DFT results

| compound | symmetry | system | method | remark | E$_{f}$ [eV] |
|---|---|---|---|---|---|
| Ba$_{3}$AlAs$_{3}$ | Cmce, No. 64 | neutral point defect v$_{As}$ (next to 2 Al), pure-element reservoirs, 28-atom supercell | MACE-MPA-0 (machine-learned potential) | - | 2.85 |
| NbWSe$_{4}$ | P$\bar{6}$m2, No. 187 | neutral point defect W$_{Se}$ (next to 3 Nb), pure-element reservoirs, 24-atom supercell | optB88-vdW | doubtful: it includes the strain energy of another functional's geometry | 4.30 |
| orthorhombic perovskite BaTiO$_{3}$ | - | neutral point defect v$_{Ba}$, pure-element reservoirs, 30-atom supercell | MACE-MPA-0 (machine-learned potential) | - | 8.36 |
| TiBrCl | P4/nmm, No. 129 | neutral point defect v$_{Cl}$, pure-element reservoirs, 24-atom supercell | PBEsol | doubtful: it includes the strain energy of another functional's geometry | 3.48 |
| Ti$_{4}$PtNi$_{3}$Si$_{4}$ | Pm, No. 6 | neutral point defect v$_{Si}$ (site 1 of 4), pure-element reservoirs, 24-atom supercell | PBEsol | - | 4.07 |
| SnPtS$_{2}$Se$_{2}$ | P3m1, No. 156 | neutral point defect v$_{Se}$ (next to 3 Sn), pure-element reservoirs, 24-atom supercell | LDA | doubtful: it includes the strain energy of another functional's geometry | 1.31 |
| Al$_{4}$HfZrC$_{5}$ | R3m, No. 160 | neutral point defect v$_{C}$ (site 5 of 5), pure-element reservoirs, 33-atom supercell | PBEsol | - | 0.28 |
| Cd$_{2}$SSe | R3m, No. 160 | neutral point defect v$_{Se}$ (site 1 of 2), pure-element reservoirs, 32-atom supercell | PET-OMat-S (machine-learned potential) | - | 2.66 |
| Si$_{4}$CGe$_{3}$ | R3m, No. 160 | neutral point defect C$_{Si}$ (site 2 of 4), pure-element reservoirs, 32-atom supercell | PBEsol | - | 1.65 |
| SnSi$_{3}$ | Pmn2$_{1}$, No. 31 | neutral point defect v$_{Si}$ (next to 4 Si), Sn-rich case, periodic cell with 32 atoms | MACE-MPA-0 (machine-learned potential) | - | 1.27 |
| Hf$_{3}$Zr$_{2}$N$_{5}$ | C2/m, No. 12 | neutral point defect v$_{N}$ (next to 2 Hf and 4 Zr), pure-element reservoirs, 30-atom supercell | PET-MAD-S 1.6 (machine-learned potential) | - | 3.10 |
| NiSb$_{2}$ | Pnnm, No. 58 | neutral point defect v$_{Ni}$, Ni-rich case, periodic cell with 24 atoms | SCAN | doubtful: it includes the strain energy of another functional's geometry | 1.80 |
| MgB$_{2}$Si$_{2}$ | P2$_{1}$/c, No. 14 | neutral point defect Si$_{Mg}$, pure-element reservoirs, 30-atom supercell | r²SCAN | - | 1.15 |
| Ge$_{3}$Si$_{3}$N$_{8}$ | C2, No. 5 | neutral point defect v$_{N}$ (site 4 of 4), pure-element reservoirs, 28-atom supercell | PBE | - | 3.09 |
| Sc2AlN3 | C2/m | neutral N vacancy (site 2 of 4), 24-atom cell, from the pure elements | PBEsol | - | 3.16 |
| NaSnSb | P6$_{3}$mc, No. 186 | neutral point defect Sn$_{Na}$, pure-element reservoirs, 24-atom supercell | PET-OMat-S+D3(BJ) (machine-learned potential) | - | 1.34 |